First-principles data

A pair made of a H interstitial and a C monovacancy (Hᵢ–V_C) in 3C-silicon carbide (No. 216) (3C polytype, charge 0, spin 1/2, about C2v symmetry, nucleus: C with 4 Si at 1.87 to 1.89 Å, 1.87 Å from the atom with the most spin, mean of 4 alike) was studied in HSE06 hybrid DFT, where its isotropic ¹³C hyperfine coupling a equals 7.79 MHz, its axial ¹³C hyperfine coupling b (A∥ = a + 2b) equals 2.07 MHz, its net spin on the atom (in its Voronoi cell) equals 0.018 electrons, its net s spin on the atom (in its PAW sphere) equals 0.001 electrons and its net p spin on the atom (in its PAW sphere) equals 0.007 electrons.